At the GGA-PBEsol level, an uncharged 180° domain wall in an SnS-type monolayer of Pb2STe (Pb and S above, Pb and Te below) (started on a row with a lower metal, two walls per 10 cells) (remark: not checked against measurements; the wall may be at a saddle, and functionals differ widely) shows a domain-wall energy per unit length (negative when stripes are favoured) of 15.22 meV/Å, a w_DW from the steepest inter-row gradient of 5.4 Å and a max. polar off-centering between DWs divided by the monodomain value of 1.01.
According to LDA, a neutral 180° wall between polar domains in SnS-structured monolayer PbGeTe2 (top Ge–Te, bottom Pb–Te) (inter-row starting position, two domain walls per 10 cells) (remark: not checked against measurements; the wall may be at a saddle, and functionals differ widely) has a domain-wall energy per unit length (negative when stripes are favoured) of 26.32 meV/Å, a w_DW from the steepest inter-row gradient of 7.2 Å and a max. polar off-centering between DWs divided by the monodomain value of 0.99.
At the r2SCAN+rVV10 level, an uncharged 180° domain wall in an SnS-type monolayer of Sn2SSe (Sn and S above, Sn and Se below) (initial wall position on a row containing the top metal, 6-cell supercell holding two walls) (remark: not checked against measurements; the wall may be at a saddle, and functionals differ widely) shows a domain-wall energy per unit length (negative when stripes are favoured) of 58.53 meV/Å and a max. polar off-centering between DWs divided by the monodomain value of 0.98.
According to r2SCAN+rVV10, a neutral 180° wall between polar domains in SnS-structured monolayer PbSnSe2 (top Sn–Se, bottom Pb–Se) (initial wall position on a row containing the top metal, 10-cell supercell holding two walls) (remark: not checked against measurements; the wall may be at a saddle, and functionals differ widely) has a domain-wall energy per unit length (negative when stripes are favoured) of 15.25 meV/Å, a w_DW from the steepest inter-row gradient of 9.8 Å and a max. polar off-centering between DWs divided by the monodomain value of 0.94.